crystal	functional	remark	segregation energy relative to the most stable site in bulk Cu (negative = favourable) [eV]
grain boundary diffusion of N along the Σ5 (310)[001] symmetric tilt grain boundary in fcc Cu	RPBE	the same calculation in r2SCAN missed its lab check	-0.70